Simulation summary

optB86b-vdW gives Ag4 Co3 Cu1 [P3m1] (remark: doubtful: it includes the strain energy of another functional's geometry) a formation energy of 0.26 eV/atom.
LDA predicts that SrAg2GeS2Se2 [P21212] (remark: doubtful: it includes the strain energy of another functional's geometry) has a formation energy of -0.73 eV/atom.